the CdHgSe₂(112̄0) surface (P3m1) (4.3 Å film) was studied in DFT-PBE (remark: doubtful: it includes the strain energy of another functional's geometry), where its E_surf equals 0.22 J/m².
Within DFT-PBEsol, the BaCaSi₄(110) surface (C222₁) (13.0 Å film) is found to have an E_surf of 0.76 J/m².